First-principles data

compound	space group	system	method	remark	result
Cu8P	I4/mmm	neutral phosphorus antisite on the copper site (next to 10 Cu and 2 P), 27 atoms per supercell	vdW-DF	-	density of states within about 0.4 eV of the Fermi energy 0.305 states/eV per atom
TiRuO4	P21/c	(001)-oriented surface, thickness t = 7.3 Å	LDA	-	E_vac − E_F 5.87 eV
SrSiO3	Pm-3m	-	DD-r2SCANH	-	calculated largest eigenvalue gap in the neighborhood of the Fermi level 6.429 eV; calculated highest occupied to lowest unoccupied eigenvalue gap 6.429 eV
NbCoP	P31m	neutral Co vacancy, 27-atom cell, from the pure elements	MACE-MPA-0 (machine-learned potential)	-	formation energy 1.32 eV
PbTe2	Pnnm	(100)-oriented surface, thickness t = 9.2 Å	HSE06	-	calculated band gap 0.00 eV
CoC4N6 (cobalt dicyanamide)	Pnnm	substitutional selenium on the nitrogen site (next to 1 C), 1-in-24 replacement	r²SCAN	doubtful	net magnetic moment of the simulation cell (spin only) 5 μ_B; largest local spin magnetic moment μ_spin 1.494 μ_B
Rb2TeO4	I4/mmm	neutral F interstitial, 35-atom cell	r²SCAN	-	calculated largest eigenvalue gap in the neighborhood of the Fermi level 1.756 eV; calculated highest occupied to lowest unoccupied eigenvalue gap 0.000 eV
Hf2VS4Se2	C2/m	-	r2SCAN+D3(BJ)	-	E_f -1.47 eV atom⁻¹